Computed values

HSE06-D3(BJ) on r2SCAN+rVV10 geometries predicts that one NO molecule on free-standing graphene with a six-atom hole (one ring) (remark: r2SCAN+rVV10 missed its lab check on the few such cases measured; one such state, which may not be the lowest) has a dissociative chemisorption energy relative to the free gas molecule of -7.85 eV.